When Vac_Ta^0 in TaMoS3Te [P3m1, no. 156] (24-atom host supercell, chemical potentials taken from the elemental phases) is calculated with PBE+D3(BJ), the formation enthalpy is 5.66 eV.
We ran PBEsol on Vac_Al^0 in Re2AlB2 [Cmmm, no. 65] (25-atom host supercell, chemical potentials taken from the elemental phases) and found that its formation enthalpy is 1.48 eV.
When Vac_Si^0 (site 2 of 2) in GeSi3O8 [C2, no. 5] (24-atom host supercell, chemical potentials taken from the elemental phases) is calculated with r²SCAN, the formation enthalpy is 16.63 eV.
When Si_C^0 in Ge4Si3C [R3m, no. 160] (32-atom host supercell, chemical potentials taken from the elemental phases) is calculated with r²SCAN, the formation enthalpy is -2.81 eV.